DFT results

HfZr2O6 in C2, no. 5 by DFT-PBEsol → average volume per atom 24.9 Å3/atom